compound & space group & method & result \\
\hline
AuCu3-type YSn3 & - & r2SCAN & crystal density 7.14 g/cc; atomisation energy per atom 3.87 eV/atom; N(E_F) 0.602 per eV per atom \\
Mn2CuGa & P4/nmm, No. 129 & r²SCAN+rVV10 & crystal density 7.50 g/cc; atomisation energy per atom 3.69 eV/atom; N(E_F) 0.48 per eV per atom \\
SrBi2O6 & P63/mcm & r2SCAN & crystal density 6.85 g/cc; E_hull (compound itself excluded from the hull) 31 meV atom⁻¹; atomisation energy per atom 4.08 eV/atom \\
CdZnTe2 & R3m, No. 160 & rev-vdW-DF2 & crystal density 5.62 g/cc; E_hull (compound itself excluded from the hull) 17 meV atom⁻¹ \\
LaNi2Ge2 & I4/mmm, No. 139 & PBE & crystal density 7.56 g/cc; E_hull (compound itself excluded from the hull) 7 meV atom⁻¹; atomisation energy per atom 4.93 eV/atom; N(E_F) 0.85 per eV per atom \\
Ag2IrO2(AsO4) & C2/m, No. 12 & r2SCAN & crystal density 7.21 g/cc; E_hull (compound itself excluded from the hull) 90 meV atom⁻¹; atomisation energy per atom 4.03 eV/atom \\
K2SrY2Se5 & P2/m, No. 10 & r²SCAN+rVV10 & crystal density 4.22 g/cc; atomisation energy per atom 4.68 eV/atom \\
Fe(OH)2F & Cc, No. 9 & r2SCAN & crystal density 3.45 g/cc; E_hull (compound itself excluded from the hull) 28 meV atom⁻¹; atomisation energy per atom 4.20 eV/atom \\